{"compound": "Hf₂Co₃Al", "space_group": "R3̄m", "method": "PBEsol", "formation energy from the elements [eV atom⁻¹]": -0.49}
{"compound": "Ag₂CdGeS₂Te₂", "space_group": "C2", "method": "TM", "formation energy from the elements [eV atom⁻¹]": -0.18}